According to r²SCAN+U+rVV10, orthorhombic WFeBr3Cl3 (Pmma, No. 51) has a bulk modulus of 15 GPa.
At the r2SCAN level, orthorhombic Ti2GeSi (Pmc21, No. 26) shows a bulk modulus of 146 GPa.
At the r2SCAN level, cubic Be3N2 (Ia-3d, No. 230) shows a bulk modulus of 220 GPa.
At the r2SCAN level, monoclinic WNb3Cu4O12 (Cm, No. 8) shows a bulk modulus of 77 GPa.
According to r²SCAN+U, orthorhombic FeO3 (I222, No. 23) has a bulk modulus of 95 GPa.
At the r2SCAN level, hexagonal Co2MnYB2 (P6/mmm, No. 191) shows a bulk modulus of 178 GPa.
At the r2SCAN level, Fe3GaAl2 (C2/m) shows a bulk modulus of 142 GPa.
According to r2SCAN, CsCl-type GaCo has a bulk modulus of 186 GPa.
According to r²SCAN+U, orthorhombic FeLi2F4 (Pmmm, No. 47) has a bulk modulus of 51 GPa.
At the r²SCAN+rVV10 level, In2Te5(I) shows a bulk modulus of 19 GPa.
According to r2SCAN, tetragonal BeGe5Sb2 (P-4m2, No. 115) has a bulk modulus of 64 GPa.
According to r²SCAN+rVV10, rhombohedral ScSiTe3 (R-3, No. 148) has a bulk modulus of 26 GPa.
According to r2SCAN, Sc6Ir16Si7 (Fm-3m) has a bulk modulus of 237 GPa.
According to r²SCAN+rVV10, tetragonal ZnRbSb (P4/nmm, No. 129) has a bulk modulus of 25 GPa.
At the r2SCAN level, MoBe2C2 (P63/mmc) shows a bulk modulus of 277 GPa.
At the r2SCAN level, orthorhombic Fe2CuCsSe4 (Ccc2, No. 37) shows a bulk modulus of 19 GPa.
According to r2SCAN, Hf2V2C3 (C2/m) has a bulk modulus of 215 GPa.
At the r2SCAN level, TiMo2N4 (Cm) shows a bulk modulus of 261 GPa.
According to r2SCAN, tetragonal CoV2H6 (I4/mmm, No. 139) has a bulk modulus of 125 GPa.
At the r2SCAN level, monoclinic NbTaZr4N6 (Pm, No. 6) shows a bulk modulus of 285 GPa.
At the r2SCAN level, hexagonal Os3ReCe2 (P63/mmc, No. 194) shows a bulk modulus of 215 GPa.
According to r2SCAN, orthorhombic SnFeMn (Pnma, No. 62) has a bulk modulus of 63 GPa.
At the r2SCAN level, Li2NbO3 (R-3c) shows a bulk modulus of 153 GPa.
According to r²SCAN+U, monoclinic AlCoCa2O5 (P21/c, No. 14) has a bulk modulus of 140 GPa.